DFT results

Q: What does DFT (PBEsol) give for one Cu adatom on strained Pt(111) (ε_xx = ε_yy = +3%)?
A: The shortest adatom–Pt bond length at the global-minimum site is 2.46 Å, the z_ad − z_top(clean) at the lowest-energy site is 1.73 Å, the QTAIM (Bader) charge at the minimum-energy site is 0.31 e, the abs(μ_spin) on the adatom (Hirshfeld, lowest site) is 0.00 μ_B and the hcp-hollow energy minus fcc-hollow energy is 0.077 eV.